r2SCAN predicts that Fe3Mn3Ge2 (space group Pmmm, No. 47) (m/n superlattice, m = 1, n = 1) has a magnetic moment per atom of 1.71 Bohr magnetons per atom.